DFT results

r2SCAN+U shifted to the HSE06 gap run on WIn2O4 (space group P-3m1) finished: static index of refraction (electronic only) = 2.25, ion-clamped dielectric constant = 5.06, index of refraction n for 589 nm light = 2.41, birefringence in the long-wavelength limit = 0.131, birefringence (λ = 589 nm) = 0.216, Abbe number Vd = 9.2